clean W(110), reaction Hf(NMe2)4 → C8H23HfN4* + H* (by C-H scission; Hf(NMe2)4 = tetrakis(dimethylamido)hafnium) at a full inhibitor layer of ethanethiol (bound by EtSH → C2H5S* + ½ H2; 6.1 per nm²), in-plane cell area 1.48 nm², pressure of the gas 10 Pa | transition-state theory on optB88-vdW//r2SCAN+rVV10 (remark: not checked against measurements; the inhibitors move aside, over an unknown barrier; with estimated vibrations) | Arrhenius activation energy for reaction from the adsorbed state (250 °C) 2.36 eV | base-10 logarithm of the unimolecular rate constant from the adsorbed state in s⁻¹ at 250 °C -14.2 | log10 of the fraction of impinging molecules that react at 250 °C -27.6
amorphous Si3N4 surface with 4.3 NH2 nm⁻² and 4.3 NH nm⁻², reaction [C5H7O2]* + Ru(C6H6)(chd) → [C5H7O2]Ru(C6H6)* + chd (Ru(C6H6)(chd) = (benzene)(1,3-cyclohexadiene)ruthenium) at a full inhibitor layer of acetylacetone (enol) (bound by Hacac + NH2* → C5H7O2* + NH3; 3.4 per nm²), in-plane cell area 1.16 nm², pressure of the gas 10 Pa | transition-state theory on rev-vdW-DF2//r2SCAN+rVV10 (remark: not checked against measurements; from a constrained structure, not a true saddle; its edge-sharing tetrahedra may be unusually reactive; one patch of a glass that a learned potential made; the products lie above the transition state; the slab has a lower form; with estimated vibrations) | Arrhenius activation energy for reaction from the adsorbed state (250 °C) 2.66 eV | base-10 logarithm of the unimolecular rate constant from the adsorbed state in s⁻¹ at 250 °C -12.4 | log10 of the fraction of impinging molecules that react at 250 °C -28.5
clean Ru(0001), reaction Ru(EtCp)2 → C14H17Ru* + H* (by C-H scission; Ru(EtCp)2 = bis(ethylcyclopentadienyl)ruthenium) at a full inhibitor layer of butanal (bound by butanal → C4H7O* + ½ H2; 3.8 per nm²), less one molecule per cell,, in-plane cell area 1.57 nm², pressure of the gas 10 Pa | transition-state theory on optB88-vdW//r2SCAN+rVV10 (remark: not checked against measurements; the inhibitors move aside, over an unknown barrier; with estimated vibrations) | Arrhenius activation energy for reaction from the adsorbed state (250 °C) 0.42 eV | base-10 logarithm of the unimolecular rate constant from the adsorbed state in s⁻¹ at 250 °C 8.8 | log10 of the back-reaction rate constant in s⁻¹ at 250 °C 7.1 | log10 of the fraction of impinging molecules that react at 250 °C 0.0
bare C54-TiSi2(001), reaction MoO2Cl2 → MoO2Cl* + Cl* at a full inhibitor layer of 3-hexyne (bound by hexyne → C6H9* + H*; 2.6 per nm²), less one molecule per cell,, 1.57 nm² cell, gas at 10 Pa | transition-state theory on r2SCAN+rVV10 (remark: not checked against measurements; the slab has a lower form; with estimated vibrations) | Arrhenius activation energy for reaction from the adsorbed state (400 °C) 1.36 eV | log10 of the prefactor of the reaction from the adsorbed state in s⁻¹ at 400 °C 13.2 | base-10 logarithm of the unimolecular rate constant from the adsorbed state in s⁻¹ at 400 °C 3.0 | log10 of the back-reaction rate constant in s⁻¹ at 400 °C 11.1 | log10 of the site-normalized forward reaction rate in s⁻¹ at 400 °C, treating the reaction as irreversible 3.0
native copper oxide modeled as Cu2O(100) with 5.6 bridging OH nm⁻², reaction O-H* + MoCl5 → O-MoCl4* + HCl at a full inhibitor layer of bis(dimethylamino)dimethylsilane (bound by SiMe2(NMe2)2 + H* → SiC4H12N* + C2H7N; 1.4 per nm²), in-plane cell area 1.43 nm², pressure of the gas 10 Pa | transition-state theory on HSE06-D3(BJ)//r2SCAN+rVV10 (remark: not checked against measurements; an unconfirmed saddle; its electronic state is in doubt; with estimated vibrations) | Arrhenius activation energy for reaction from the adsorbed state (400 °C) 0.91 eV | base-10 logarithm of the unimolecular rate constant from the adsorbed state in s⁻¹ at 400 °C 6.4 | log10 of the back-reaction rate constant in s⁻¹ at 400 °C 7.0 | log10 of the fraction of impinging molecules that react at 400 °C 0.0
methylated amorphous SiO2 with 2.8 × 10¹⁴ Si-CH3/cm² and 1.4 × 10¹⁴ OH/cm² (SiOCH model), reaction [C4H12NSi]* + Ru(chd)(CO)3 → [C4H12NSi]Ru(chd)(CO)2* + CO (Ru(chd)(CO)3 = tricarbonyl(1,3-cyclohexadiene)ruthenium) at a full inhibitor layer of bis(dimethylamino)dimethylsilane (bound by SiMe2(NMe2)2 + H* → SiC4H12N* + C2H7N; 0.7 per nm²), in-plane cell area 1.45 nm², pressure of the gas 10 Pa | transition-state theory on ωB97M-V//r2SCAN+rVV10 (remark: not checked against measurements; an unconfirmed saddle; one patch of a glass that a learned potential made; the slab may have a lower form; with estimated vibrations) | Arrhenius activation energy for reaction from the adsorbed state (250 °C) 1.78 eV | base-10 logarithm of the unimolecular rate constant from the adsorbed state in s⁻¹ at 250 °C -4.5 | log10 of the back-reaction rate constant in s⁻¹ at 250 °C 4.8 | log10 of the fraction of impinging molecules that react at 250 °C -16.9
clean Mo(110), reaction Mo(NtBu)2(NMe2)2 → C12H29MoN4* + H* (by C-H scission; Mo(NtBu)2(NMe2)2 = bis(tert-butylimido)bis(dimethylamido)molybdenum), in-plane cell area 1.54 nm², pressure of the gas 10 Pa | transition-state theory on r2SCAN+rVV10 (remark: this method missed its lab check on sticking probabilities; a lower path may exist; with estimated vibrations) | Arrhenius activation energy for reaction from the adsorbed state (250 °C) 0.77 eV | log10 of the prefactor of the reaction from the adsorbed state in s⁻¹ at 250 °C 13.8 | base-10 logarithm of the unimolecular rate constant from the adsorbed state in s⁻¹ at 250 °C 6.4 | log10 of the back-reaction rate constant in s⁻¹ at 250 °C -3.5 | log10 of the fraction of impinging molecules that react at 250 °C 0.0
amorphous HfO2 with 6.7 OH per nm², reaction O-H* + Hf(NMe2)4 → O-Hf(NMe2)3* + HNMe2 (Hf(NMe2)4 = tetrakis(dimethylamido)hafnium) at a full inhibitor layer of methoxytrimethylsilane (bound by SiMe3(OMe) + H* → SiC3H9* + CH4O; 2.5 per nm²), 1.19 nm² cell, gas at 10 Pa | transition-state theory on optB88-vdW//r2SCAN+rVV10 (remark: not checked against measurements; a surface atom is drawn up, over an unknown barrier; one patch of a glass that a learned potential made; the top may be a constrained point on the way into the layer; with estimated vibrations) | Arrhenius activation energy for reaction from the adsorbed state (250 °C) 1.48 eV | base-10 logarithm of the unimolecular rate constant from the adsorbed state in s⁻¹ at 250 °C -4.4 | log10 of the back-reaction rate constant in s⁻¹ at 250 °C 5.3 | log10 of the fraction of impinging molecules that react at 250 °C -13.4
bare TiN(100), reaction MoOF4 → MoOF3* + F* at a full inhibitor layer of acetic acid (bound by AcOH → C2H3O2* + ½ H2; 5.6 per nm²), less one molecule per cell,, 1.78 nm² cell, gas at 10 Pa | transition-state theory on r2SCAN+rVV10 (remark: not checked against measurements; with estimated vibrations) | Arrhenius activation energy for reaction from the adsorbed state (400 °C) 0.60 eV | log10 of the prefactor of the reaction from the adsorbed state in s⁻¹ at 400 °C 13.2 | base-10 logarithm of the unimolecular rate constant from the adsorbed state in s⁻¹ at 400 °C 8.7 | log10 of the back-reaction rate constant in s⁻¹ at 400 °C 12.0 | log10 of the site-normalized forward reaction rate in s⁻¹ at 400 °C, treating the reaction as irreversible 4.2
hydroxylated ZrO2(-111) in the monoclinic phase, with 4.5 bridging OH/nm², reaction [C4H10O3P]H* + Ru(EtCp)2 → [C4H10O3P]Ru(EtCp)* + EtCpH (Ru(EtCp)2 = bis(ethylcyclopentadienyl)ruthenium) at a full inhibitor layer of butylphosphonic acid (bound by BuPO3H2 + OH* → PC4H10O3* + H2O; 4.5 per nm²), in-plane cell area 1.33 nm², pressure of the gas 10 Pa | transition-state theory on r2SCAN+rVV10 (remark: not checked against measurements; the reference layer relaxed to a lower form; with estimated vibrations) | Arrhenius activation energy for reaction from the adsorbed state (250 °C) 2.94 eV | log10 of the prefactor of the reaction from the adsorbed state in s⁻¹ at 250 °C 12.5 | base-10 logarithm of the unimolecular rate constant from the adsorbed state in s⁻¹ at 250 °C -15.9 | log10 of the back-reaction rate constant in s⁻¹ at 250 °C 4.7 | EA (Arrhenius) for volatile product desorption at 250 °C 1.00 eV | log10 of the prefactor of desorption of the gaseous product in s⁻¹ at 250 °C 16.3
bare Cu(111), reaction [C8H17S]* + HfCp(NMe2)3 → NMe2* + [C8H17S]Hf(C5H5)(NMe2)2 (HfCp(NMe2)3 = (cyclopentadienyl)tris(dimethylamido)hafnium) at a full inhibitor layer of 1-octanethiol (bound by OctSH → C8H17S* + ½ H2; 6.1 per nm²), 1.48 nm² cell, gas at 10 Pa | transition-state theory on rev-vdW-DF2//r2SCAN+rVV10 (remark: not checked against measurements; a surface atom is drawn up, over an unknown barrier; an inhibitor lifts off the surface, over an unknown barrier; from a constrained structure, not a true saddle; with estimated vibrations) | Arrhenius activation energy for reaction from the adsorbed state (250 °C) 4.51 eV | base-10 logarithm of the unimolecular rate constant from the adsorbed state in s⁻¹ at 250 °C -30.7 | log10 of the fraction of impinging molecules that react at 250 °C -46.5
a-Al2O3 with a surface OH coverage of 7.2 per nm², reaction O-H* + MoO2Cl2 → O-MoO2Cl* + HCl at a full inhibitor layer of (diethylamino)trimethylsilane (bound by SiMe3(NEt2) + H* → SiC3H9* + C4H11N; 2.7 per nm²), in-plane cell area 1.11 nm², pressure of the gas 10 Pa | transition-state theory on HSE06-D3(BJ)//r2SCAN+rVV10 (remark: not checked against measurements; one patch of a glass that a learned potential made; the slab has a lower form; with estimated vibrations) | Arrhenius activation energy for reaction from the adsorbed state (400 °C) 0.67 eV | base-10 logarithm of the unimolecular rate constant from the adsorbed state in s⁻¹ at 400 °C 8.2 | log10 of the back-reaction rate constant in s⁻¹ at 400 °C 8.5 | log10 of the fraction of impinging molecules that react at 400 °C -5.2